{"compound": "AuSn", "space_group": "I4/mmm", "method": "HSEsol", "density of states within about 0.4 eV of the Fermi level [states/eV per atom]": 0.393}
{"compound": "Hf-Nb-Ru-Zn compound HfNb3Ru2Zn2", "space_group": "I4mm, tetragonal", "method": "r2SCAN", "density of states within about 0.4 eV of the Fermi level [states/eV per atom]": 0.737, "highest zone-centre vibration of the computed cell [cm⁻¹]": 223.0}
{"compound": "Mn-Fe-Al-In compound MnFe2Al2In", "space_group": "I4/mmm, tetragonal", "method": "LDA", "density of states within about 0.4 eV of the Fermi level [states/eV per atom]": 1.070, "spin polarisation near the Fermi level [%]": -44.62, "largest spin moment on one atom [μB]": 2.397}
{"compound": "Mo2RuIr5Al4", "space_group": "I4/mmm", "system": "+1.6% uniaxial strain along [100]", "method": "HSE06", "density of states within about 0.4 eV of the Fermi level [states/eV per atom]": 0.207, "energy relative to the unstrained cell [meV/atom]": 4.377, "uniaxial stress, positive in tension [GPa]": 6.275}
{"compound": "Bi3S3Te2", "space_group": "I4/mmm", "method": "LDA", "density of states within about 0.4 eV of the Fermi level [states/eV per atom]": 0.526}
{"compound": "iron germanide FeGe", "space_group": "Pm-3m, cubic", "method": "r2SCAN", "remark": "doubtful", "density of states within about 0.4 eV of the Fermi level [states/eV per atom]": 0.437}
{"compound": "Ca-Zn compound Ca4Zn", "space_group": "I4/mmm, tetragonal", "method": "HSE06", "density of states within about 0.4 eV of the Fermi level [states/eV per atom]": 0.771}
{"compound": "barium gallium silicide Ba2Ga3Si", "space_group": "P6/mmm, hexagonal", "system": "-1% (11-20) biaxial strain", "method": "rSCAN", "density of states within about 0.4 eV of the Fermi level [states/eV per atom]": 0.435}
{"compound": "Ga2NP", "space_group": "Cm, monoclinic", "method": "r2SCAN", "density of states within about 0.4 eV of the Fermi level [states/eV per atom]": 0.061}
{"compound": "Au3Zn2", "space_group": "C2/m", "method": "SG4", "density of states within about 0.4 eV of the Fermi level [states/eV per atom]": 0.245}
{"compound": "Ti-Ni-In compound TiNiIn", "space_group": "P-62m, hexagonal", "method": "r2SCAN", "density of states within about 0.4 eV of the Fermi level [states/eV per atom]": 0.680, "highest zone-centre vibration of the computed cell [cm⁻¹]": 252.7}
{"compound": "Pt-Al compound PtAl", "space_group": "P4/nmm, tetragonal", "method": "LDA", "density of states within about 0.4 eV of the Fermi level [states/eV per atom]": 0.278}
{"compound": "Zr-Mo-Cr compound Zr2Mo3Cr", "space_group": "R-3m, rhombohedral", "method": "HSEsol+SOC", "density of states within about 0.4 eV of the Fermi level [states/eV per atom]": 0.471}
{"compound": "titanium niobium boride TiNbB2", "space_group": "Pm, monoclinic", "method": "HSE06", "density of states within about 0.4 eV of the Fermi level [states/eV per atom]": 0.296, "highest zone-centre vibration of the computed cell [cm⁻¹]": 718.0, "energy of mixing from NbB and TiB in the Cmcm structure [meV/atom]": -10.96}
{"compound": "Au-Ag-Zn compound AuAg2Zn", "space_group": "C2/m, monoclinic", "method": "HSE06", "density of states within about 0.4 eV of the Fermi level [states/eV per atom]": 0.248}
{"compound": "La6P4SSe", "space_group": "C2/m, monoclinic", "method": "HSE06", "density of states within about 0.4 eV of the Fermi level [states/eV per atom]": 0.240, "energy of mixing from La3P2S and La3P2Se in the P-3m1 structure [meV/atom]": 2.668}
{"compound": "Hf3Au6Zn2Ga", "space_group": "Immm", "system": "on the lattice of Hf3Rh6Zn2Ga", "method": "PBEsol", "density of states within about 0.4 eV of the Fermi level [states/eV per atom]": 0.279}
{"compound": "ruthenium nickel platinum phosphide Ru4NiPt3P4", "space_group": "P-43m, cubic", "method": "r2SCAN+rVV10", "remark": "doubtful", "density of states within about 0.4 eV of the Fermi level [states/eV per atom]": 0.488}
{"compound": "barium gallium silicide BaGa3Si", "space_group": "I4mm, tetragonal", "method": "LDA", "density of states within about 0.4 eV of the Fermi level [states/eV per atom]": 0.268}
{"compound": "Co2GeSiY2", "space_group": "Imma, orthorhombic", "method": "HSE12s", "density of states within about 0.4 eV of the Fermi level [states/eV per atom]": 0.308, "shear modulus (Hill average) [GPa]": 70.42, "Young's modulus (Hill average) [GPa]": 170.1, "highest zone-centre vibration of the computed cell [cm⁻¹]": 361.9, "Poisson's ratio (Hill average)": 0.208, "longitudinal speed of sound in a polycrystal [km/s]": 5.557}
{"compound": "CsCl-type AlY", "method": "HSE06", "density of states within about 0.4 eV of the Fermi level [states/eV per atom]": 0.310}
{"compound": "HfZrRu2Sb2", "space_group": "P-4m2", "method": "LDA", "density of states within about 0.4 eV of the Fermi level [states/eV per atom]": 1.054, "energy of mixing from HfRuSb and ZrRuSb in the F-43m structure [meV/atom]": -0.417}
{"compound": "RhAl", "space_group": "R-3m", "method": "HSE06", "density of states within about 0.4 eV of the Fermi level [states/eV per atom]": 0.217}
{"compound": "copper nickel tin antimonide Cu4Ni2Sn3Sb3", "space_group": "R32, rhombohedral", "system": "+2% (11-20) biaxial strain", "method": "r2SCAN+SOC", "density of states within about 0.4 eV of the Fermi level [states/eV per atom]": 0.395}